Simulation summary

* glassy GeSe₂, reaction Se-Se + CH3OH → Se-OCH3 + H-Se of one molecule with one Se-Se bond, at one 2.36 Å bond picked for a low transition state, with the attacked Se bonded to 1 Ge and 1 Se, and the leaving Se to 1 Se and 1 Ge at an angle of 101° to the bond, in the product: r²SCAN+rVV10 (remark: a learned potential made the glass) distance between the attacked and leaving Se atoms 2.89 Å, Se–O_mol distance at the attacked Se 1.88 Å, d(O_molecule–H_transferred) 5.35 Å, leaving Se–transferred H separation 1.48 Å
* bare GaN(10-10), ordered monolayer of the phosphonic acid C7H9O3P (R-PO(OH)2 → RPO3H* + H*, R = benzyl, H* on a surface anion), 3.04 molecules per nm², 1 per cell: optB88-vdW on rev-vdW-DF2 geometries (remark: not checked against measurements; protons moved, so the layer isn't quite the equation's product) ΔE_rxn per molecule (vs uncoated surface + gas, negative if favourable) -5.86 eV
* OH-terminated 4H-SiC(0001) (one OH per surface Si atom), band of the O-H stretch of weakly hydrogen-bonded OH bonded to Si (one mode per cell) at the reacting site after the step O-H* + Hf(NMe2)4 → O-Hf(NMe2)3* + HNMe2, slab model with a cell area of 1.0 nm²: r²SCAN+rVV10 (remark: an idealized termination; the product may have lower forms) harmonic frequency ω 3702 1/cm, harmonic wavenumber after deuteration (H → D) 2693 1/cm
* (101) surface of α-cristobalite SiO₂ with 4.9 Q³ silanols/nm², band of the bend of OH bonded to Hf and Si (one mode per cell) at the reacting site after the step O-HfCl3* + MeOH → O-HfCl2(OMe)* + HCl (earlier: HfCl4 binds at O-H and loses Cl as HCl), slab model with a cell area of 1.6 nm²: r²SCAN+rVV10 (remark: not checked against measurements; the product may have lower forms) infrared intensity I⊥ (per cell, field perpendicular to the surface plane) 250 km/mol
* zinc blende boron nitride, C at an interstitial site, charge state +1, 1 unpaired electron: PBEsol (partly with r²SCAN force constants) + T-matrix (remark: not checked against measurements; the defect's scattering is probably a little low; a charged defect's resonance can depend on the cell's size; leaves out scattering by the defect's spin or reorientation; from a small supercell, whose images affect the defect strongly) first (lowest) phonon-scattering resonance frequency, from phase shifts, whether sharp or broad 10 THz
* monoclinic HfO2 [P21/c], Ca on Hf's site next to interstitial Cu, charge -1: r²SCAN (remark: such values missed their lab check) O 1s EB(defective) − EB(pristine) in the initial-state picture for an atom 3.1 Å from the defect centre -0.09 eV, initial-state ΔEB(O 1s), defective minus perfect crystal, for a single atom 3.3 Å from the defect centre (lower signed value of 2 site types there) -0.50 eV, initial-state ΔEB(O 1s) w.r.t. perfect crystal (one atom at r = 3.3 Å from defect center, higher-valued of 2 site types at this r) 0.44 eV, O 1s EB(defective) − EB(pristine) in the initial-state picture for an atom 3.4 Å from the defect centre -0.68 eV, O 1s EB(defective) − EB(pristine) in the initial-state picture for an atom 3.9 Å from the defect centre -0.14 eV, O 1s EB(defective) − EB(pristine) in the initial-state picture for an atom 5.0 Å from the defect centre -0.34 eV
* oxidative addition Ru(CO)₄(g) + HF(g) → RuHF(CO)₄(g): CCSD(T)//ωB97X-D3(BJ) (remark: the same calculation in ωB97M-V missed its lab check on transition metals' reaction enthalpies) ΔH of reaction at 298 K -59.1 kJ/mol
* vacant oxygen site near the boundary between the Al₂O₃ overlayer and indium-terminated InAs(001), 1.1 Å into the amorphous Al2O3 from interface 2, the lower cation-terminated (001) face of InAs against Al2O3, at a site bonded to 2 Al + 1 In: HSE (remark: one site in one model; one charge is only metastable; not converged with the cell's size; a lower structure may be missing; this method missed its lab check; includes rebonding) 1D configuration coordinate offset ΔQ, charge states +2/0 21.6 amu^½ Å
* AuAl₂ (purple plague) [Fm3̄m], free-standing [100] nanowire (d = 0.48 nm), Al₄Au₂ per period, 6 atoms in total: RPBE on rescaled r²SCAN geometries (remark: not checked against measurements) energy per atom relative to the bulk crystal at 0 K 1.062 eV per atom, excess energy per unit nominal surface area at 0 K 1.10 J/m²
* a Si dangling bond (backed by two Si and one O) near the interface of SiO2 on Si0.75Ge0.25(001) strained to Si, 0.7 Å into the Si0.75Ge0.25 from interface 2, total charge 0, reaction: Si-F → bare Si + F in a nearby bond: r²SCAN + transition-state theory with a kT/h prefactor (remark: one path at one site in one model; a lower spin state wasn't relaxed; not checked against measurements) log10 k_fwd [s⁻¹] at 125 °C -21.9, log10 k_fwd [s⁻¹] at 400 °C -7.4, log10 of the reverse rate in s⁻¹ at 125 °C 4.6, log10 of the reverse rate in s⁻¹ at 400 °C 8.2
* CH₃CHCH₂ adsorbate on D0₂₃-type ZrAl₃(110), Al termination: detailed balance with unit sticking on rev-vdW-DF2 (remark: this method missed its lab check on binding energies) lg(k_des/s⁻¹) at T = 200 °C 7.8, lg(k_des/s⁻¹) at T = 300 °C 9.4, lg(k_des/s⁻¹) at T = 400 °C 10.6
* Ga vacancy decorated with H near the Al2O3 on As-terminated In0.5Ga0.5As(001) interface, 5.4 Å inside the In0.5Ga0.5As from interface 1, where its top As-terminated (001) surface meets Al2O3: TASK (remark: one site in one model; includes a wider rearrangement of the stack; the same calculation in HSE06 missed its lab check) 0/-2 CTL relative to the In₀.₅Ga₀.₅As VBM 0.09 eV
* Si(CH₂CH₂CF₃)(CH₃)₂-OSiH₃ (cluster model of a silylated oxide or low-k film) undergoing Si-O bond cleavage by HF in water, 3 additional explicit water molecules, 1 M etchant, associative mechanism: r²SCAN-D4/SMD//B3LYP-D4 (remark: this method missed its lab check; in ωB97M-V/SMD it lies below a neighboring minimum, so is no barrier from that side) free energy of TS1 with respect to the isolated reactants at 25 °C (Si–F formation with 2 H transfers) 97.8 kJ/mol, Gibbs free energy of TS2 (Si–O bond cleavage with 2 H transfers) relative to the separated reactants at 25 °C 96.6 kJ/mol
* non-crystalline In–Ga–Zn oxide with [In]:[Ga]:[Zn] = 1:3:6, O atom (bonded to 1 Ga and 3 Zn; 2.73 Å from the defect) at an O vacancy holding one H (charge +1; as H on metal; the missing O was bonded to 1 Ga and 2 Zn; nearest metals Zn at 1.8 Å, Ga at 1.8 Å, Ga at 2.8 Å, Zn at 2.9 Å and Zn at 3.4 Å): r²SCAN (remark: not checked against measurements; a learned potential made the glass; without the cell's charged background, about 0.2 eV higher per unit of positive charge; with the core hole its sign may differ) initial-state O 1s binding energy relative to the average for oxygen in the defect-free film -0.13 eV, O 1s BE shift (initial state only, same atom, defective minus pristine) 0.14 eV
* AlN(0001), with three F for every four top Al atoms, C atom (bonded to 3 H and Si; one of 2 alike) of intact adsorbed SiMe3(NMe2), coverage 1.00 per nm²: PBEsol ΔSCF on r²SCAN+rVV10 geometries (remark: its lab check passed, but had no case like this; the slab has an unscreened polarization field; the slab's own field lowers the top's lines by roughly 0.55 eV against the substrate's; a bond of the surface opens) C 1s BE (vs. E_vac of the adsorbate-free surface, one-point calibration to experiment) 289.78 eV
* InGaZnO₄ (IGZO) [P2/m], Mg–Zn defect pair (Mg_Zn–Zn_Ga), ordered cations, spin moment of 1 μB in the 0 charge state and 0 μB in the -1 charge state: HSE mass-weighted lattice relaxation ΔQ between the 0 and -1 charge states 2.61 amu^½ Å, maximum atomic displacement between charge states 0 and -1 0.14 Å